At the r2SCAN+rVV10 level, TiN(100) (Fm-3m) on top of Rb2S3(010) (Cmc21) (remark: this method failed a lab check: work of separation) shows an ideal work of separation (W_sep) of 0.872 J m-2.
According to r2SCAN+rVV10, Pt(110) (Fm-3m) on top of Sc2O3(110) (Ia-3) (remark: this method failed a lab check: work of separation) has an ideal work of separation (W_sep) of 1.66 J m-2.
At the r2SCAN+rVV10 level, Pm-3m Pd3Sn(111) on P4/mbm KAlF4(102) (remark: this method failed a lab check: work of separation) shows an ideal work of separation (W_sep) of 0.272 J m-2.
At the r2SCAN+rVV10 level, ZrO2(001) (P42/nmc) on top of PbSe(110) (Fm-3m), fit 2 shows an ideal work of separation (W_sep) of 0.636 J m-2, a shortest nearest-neighbour distance across the interface of 2.47 angstrom and an interface dipole Δ of 0.106 eV.
At the r2SCAN+rVV10 level, KHgF3(100) (Pm-3m) on top of Si(111) (Fd-3m), fit 4 shows an ideal work of separation (W_sep) of 3.24 J m-2, a shortest nearest-neighbour distance across the interface of 1.63 angstrom and an interface dipole Δ of -0.366 eV.
At the r2SCAN+rVV10 level, P63/mmc Mg(0001) on P-3m1 CaMg2Bi2(0001) (remark: this method failed a lab check: work of separation) shows an ideal work of separation (W_sep) of 0.698 J m-2.
At the r2SCAN+rVV10 level, Sr2Nb5O9(001) (P4/mmm) on top of Zr3Te(100) (I-4) shows an ideal work of separation (W_sep) of 2.25 J m-2, a shortest nearest-neighbour distance across the interface of 2.23 angstrom and a ΔΦ (Sr2Nb5O9 relative to Zr3Te) of -0.631 eV.
At the r2SCAN+rVV10 level, I4/mmm Ca4Sb2O(001) on Fm-3m RbBr(100), fit 2 shows an ideal work of separation (W_sep) of 0.247 J m-2, a shortest nearest-neighbour distance across the interface of 3.29 angstrom and an interface dipole Δ of 0.871 eV.
At the r2SCAN+rVV10 level, LaCuOS(102) (P4/nmm) on top of AlGaAs2(100) (P-4m2) [zincblende (110)] shows an ideal work of separation (W_sep) of 1.19 J m-2, a shortest nearest-neighbour distance across the interface of 1.80 angstrom and an interface dipole Δ of -1.30 eV.
According to r2SCAN+rVV10, Pm-3m LaCd(100) on I4/mcm Ta2Si(101) has an ideal work of separation (W_sep) of 2.79 J m-2, a shortest nearest-neighbour distance across the interface of 2.79 angstrom and a ΔΦ (LaCd relative to Ta2Si) of -1.17 eV.
At the r2SCAN+rVV10 level, HfO2(100) (P42/nmc) on top of Zn2SnO4(100) (Imma) [spinel (110)] shows an ideal work of separation (W_sep) of 2.30 J m-2, a shortest nearest-neighbour distance across the interface of 1.94 angstrom and an interface dipole Δ of -1.44 eV.
According to r2SCAN+rVV10, Nd2O3(0001) (P-3m1) on top of MoS2(0001) (P63/mmc) has an ideal work of separation (W_sep) of 0.348 J m-2, a shortest nearest-neighbour distance across the interface of 3.08 angstrom and an interface dipole Δ of -0.0478 eV.